Task: estimate the HSE06 result for a neodymium-for-lanthanum substitution in Ba₂LaNbO₆ (C2/m) (1-in-4 replacement).
Answer: calculated highest occupied to lowest unoccupied eigenvalue gap 4.377 eV, total magnetization of the cell 3 μ_B and maximum atom-resolved spin moment 2.894 μ_B

Q: What does HSE06 give for a neutral silicon vacancy defect (site 7 of 9) in Sn₆GeSi₉ (Cm) (48-atom supercell)?
A: The calculated highest occupied to lowest unoccupied eigenvalue gap is 0.000 eV.

Task: estimate the r2SCAN result for a carbon-for-nitrogen substitution (site 4 of 8) in Y₃Sc₅N₈ (Cm) (1-in-16 replacement).
Answer: calculated highest occupied to lowest unoccupied eigenvalue gap 0.000 eV

Q: What does LDA give for a tellurium-for-gallium substitution in SC16 GaAs (Pa3̄) (1-in-32 replacement)?
A: The calculated highest occupied to lowest unoccupied eigenvalue gap is 0.000 eV.

Q: What does DD-r²SCANH give for SrV₂O₅ (P2₁/m)?
A: The calculated highest occupied to lowest unoccupied eigenvalue gap is 3.042 eV and the maximum atom-resolved spin moment is 0.792 μ_B.

Q: What does GW (G₀W₀@r²SCAN) give for a bromine-for-chlorine substitution (site 1 of 3) in WCl₄ (C2/m) (1-in-24 replacement)?
A: The calculated highest occupied to lowest unoccupied eigenvalue gap is 1.379 eV.

Q: What does HISS give for a neutral iodine vacancy defect (site 2 of 2) in CuFeI₄ (C2) (36-atom supercell)?
A: The calculated highest occupied to lowest unoccupied eigenvalue gap is 1.788 eV, the total magnetization of the cell is 1 μ_B and the maximum atom-resolved spin moment is 3.943 μ_B.

Q: What does HSE06 give for a niobium-for-rhenium substitution in SrReF₆ (R3̄) (1-in-4 replacement)?
A: The calculated highest occupied to lowest unoccupied eigenvalue gap is 2.079 eV, the total magnetization of the cell is 10 μ_B and the maximum atom-resolved spin moment is 2.690 μ_B.

Task: estimate the DSH result for a neutral aluminum vacancy defect (site 2 of 2) in AlB₂N₃ (Pm) (48-atom supercell).
Answer: calculated highest occupied to lowest unoccupied eigenvalue gap 2.639 eV, total magnetization of the cell 1 μ_B and maximum atom-resolved spin moment 0.316 μ_B

Task: estimate the vdW-DF2 result for an iridium-for-cobalt substitution (site 1 of 2) in Co₃C₂Se₂O₁₀ (C2/m) (1-in-6 replacement).
Answer: calculated highest occupied to lowest unoccupied eigenvalue gap 0.000 eV

Q: What does HSE06 give for a chlorine-for-sulfur substitution (4-fold site) in LaScNiS₃ (P2₁/m) (1-in-12 replacement)?
A: The calculated highest occupied to lowest unoccupied eigenvalue gap is 0.000 eV.

Task: estimate the HSE06 result for a silicon-for-boron substitution in In₂AlBSb₄ (Pmm2) (1-in-4 replacement).
Answer: calculated highest occupied to lowest unoccupied eigenvalue gap 0.000 eV